| compound | space group | system | method | remark | result |
|---|---|---|---|---|---|
| ordered Hf$_{0.5}$Ti$_{0.5}$Se$_2$ | P$\bar{3}$m1 | - | PBE | - | DOS near E$_F$ (about ±0.4 eV) 0.229 states/eV per atom |
| Ba2 Hf1 Nb1 O6 | P4/mmm | neutral Ba monovacancy, 30-atom simulation cell | PBEsol | - | DOS near E$_F$ (about ±0.4 eV) 0.091 states/eV per atom |
| Se4 Te2 Ti3 | P$\bar{3}$m1 | As on the Te site, 1-in-8 replacement | PBE+D3(BJ) | - | DOS near E$_F$ (about ±0.4 eV) 0.409 states/eV per atom |
| Mo1 S1 Se3 Ta1 | P3m1 | As on the S site, 1-in-4 replacement | PBE | - | DOS near E$_F$ (about ±0.4 eV) 0.373 states/eV per atom |
| PtTe2 | P-3m1 | - | rev-vdW-DF2 | - | DOS near E$_F$ (about ±0.4 eV) 0.365 states/eV per atom |
| PdCo2Si6 | P-3m1 | - | PBEsol | - | DOS near E$_F$ (about ±0.4 eV) 0.280 states/eV per atom |
| Be2 Zn1 | C2/c | - | PBEsol | - | DOS near E$_F$ (about ±0.4 eV) 0.092 states/eV per atom; polarization-averaged intraband plasma energy 5.265 eV; orientationally averaged ρλ figure of merit 22.34 10⁻¹⁶ Ω m²; alloy formation energy referenced to the P63/mmc phases of beryllium and zinc 125.2 meV/atom |
| Pt5TlSi | P4/mmm | under +2.25% of biaxial strain in the (001) plane (on the ordered crystal's own axes) | PBE | doubtful | DOS near E$_F$ (about ±0.4 eV) 0.459 states/eV per atom |